DFT results

BEEF-vdW predicts that CaZn2Si [R-3m] has a cell volume per atom of 21 A^3/atom.

PBEsol predicts that MgZn3Se4 [P-4m2] has a cell volume per atom of 23 A^3/atom.

HSE06 predicts that Gd3CuAg2O6 [#12] has a calculated bandgap energy of 3.6 eV.

r2SCAN+D3(BJ) predicts that TaNbCSe2 [#12] has a cell volume per atom of 17 A^3/atom.

PBEsol gives WMn2Pt [#123] (+1.6% uniaxial strain along [110], other dimensions held) a mean NN distance of 2.622 angstrom, a shortest center-to-vertex distance in the Mn coordination polyhedron of 2.622 angstrom and a maximum first-shell bond length around manganese of 2.729 angstrom.

r2SCAN gives Cd4ZnSTe4 [R3m] (-1.5% biaxial strain in the (11-20) plane, other dimensions held) a lowest ω_opt(Γ) (< 0 if imaginary) of 20.48 cm⁻¹.

PET-OMat-S (machine-learned potential) gives TaZr2 [Cmmm] (remark: without LO-TO splitting) a highest-frequency Γ mode without LO–TO splitting of 181 cm⁻¹.

PBEsol gives BaCuAgSnGe [#44] a formation energy per atom of -0.4 eV atom⁻¹.

r2SCAN+rVV10 predicts that ZrW2S5Se [Cm] (at 1.5 GPa) has a lowest ω_opt(Γ) (< 0 if imaginary) of 57.67 cm⁻¹.

PBEsol predicts that InSc2Hf [#123] has a directionally averaged resistivity–mean free path product of 12.75 10⁻¹⁶ Ω m², a basal-plane ρλ of 10.23 10⁻¹⁶ Ω m², a c-axis resistivity scaling figure of merit (ρ0λ) of 25.08 10⁻¹⁶ Ω m², a Poisson's ratio (Hill) of 0.255, a polycrystalline longitudinal sound velocity of 4.448 km s⁻¹ and a transverse sound velocity vt of the polycrystalline aggregate of 2.551 km s⁻¹.

HSE06 gives Ge5C [#44] a formation energy per atom of 0.3 eV atom⁻¹.

BEEF-vdW gives Y4HfZrZn6 [#12] a formation energy per atom of -0.3 eV atom⁻¹.